DFT results

Ca<sub>3</sub>Rh<sub>7</sub>Ga<sub>2</sub> (R-3m, rhombohedral) was studied in r²SCAN, where its avg. Bader charge (Ca) equals 1.37 e, its avg. Bader charge (Rh) equals -0.70 e and its avg. Bader charge (Ga) equals 0.41 e. Within r2SCAN+rVV10, K<sub>2</sub>AtBr (R-3m, rhombohedral) is found to have an avg. Bader charge (K) of 0.83 e, an avg. Bader charge (At) of -0.80 e and an avg. Bader charge (Br) of -0.85 e. Hf<sub>3</sub>Co<sub>2</sub> (C2/m, monoclinic) was studied in r²SCAN, where its avg. Bader charge (Hf) equals 1.09 e and its avg. Bader charge (Co) equals -1.63 e. Ra<sub>2</sub>LuPuO<sub>6</sub> (Fm-3m, cubic) was studied in r2SCAN+U, where its avg. Bader charge (Ra) equals 1.61 e, its avg. Bader charge (Lu) equals 2.18 e, its avg. Bader charge (Pu) equals 2.56 e and its avg. Bader charge (O) equals -1.33 e. Mn2FeSn (Imm2) was studied in r²SCAN, where its avg. Bader charge (Mn) equals 0.29 e, its avg. Bader charge (Fe) equals -0.11 e and its avg. Bader charge (Sn) equals -0.48 e. Within r²SCAN, Ba<sub>3</sub>AlO<sub>5</sub> (I4/mcm, tetragonal) is found to have an avg. Bader charge (Ba) of 1.56 e, an avg. Bader charge (Al) of 2.53 e and an avg. Bader charge (O) of -1.44 e. MgRhPdCu (F-43m, cubic) was studied in r²SCAN, where its avg. Bader charge (Mg) equals 1.59 e, its avg. Bader charge (Rh) equals -0.85 e, its avg. Bader charge (Pd) equals -0.82 e and its avg. Bader charge (Cu) equals 0.08 e. Pd<sub>7</sub>CuAs<sub>2</sub> (I4/mmm, tetragonal) was studied in r²SCAN, where its avg. Bader charge (Pd) equals -0.10 e, its avg. Bader charge (Cu) equals 0.30 e and its avg. Bader charge (As) equals 0.19 e.